Calculations on a two-dimensional crystal of InScSTe2 with PBE (remark: doubtful) yield an electron affinity of 4.61 eV.
With WC, we obtain for hexagonal Ga2AlN3 in #186 (remark: doubtful: it includes the strain energy of another functional's geometry) an energy of formation of -0.81 eV/atom.
With PBEsol, we obtain for tetragonal V2RuFe in #123 ((100) biaxial strain, ε = +1.6%) a volume of 12.5 Å³/atom.
Calculations on Pb2SeTe in P3m1 with PBEsol yield an energy of formation of -0.30 eV/atom.
With PBE, we obtain for trigonal NbW2CN2 in #156 an energy of formation of -0.43 eV/atom.
With rev-vdW-DF2, we obtain for orthorhombic W2MoReS8 in #25 (lattice fixed to that of W2MoReSe8) a density of states within about 0.4 eV of the Fermi level of 0.282 states/eV per atom.
Calculations on trigonal FePtCo in #156 with PBE yield a net moment of 1.59 μB/atom.
With LDA, we obtain for rhombohedral La3YO6 in #148 (remark: doubtful) a hole mass (harmonic mean over directions) of 8.371 m_e.
Calculations on tetragonal CoCuAl2 in #123 (lattice fixed to that of RhCuAl2) with RPBE yield a net moment of 0.15 μB/atom.
With r2SCAN, we obtain for orthorhombic PdSi in #59 a bulk modulus of 165 GPa.
Calculations on monoclinic ordered Zr0.25Hf0.75Si in #6 (pressurized to 2 GPa) with r2SCAN yield a density of states within about 0.2 eV of the Fermi level of 0.207 states/eV per atom.
With LDA, we obtain for monoclinic PbCd5S2Se4 in #8 a mean electron mass of 0.18 m_e.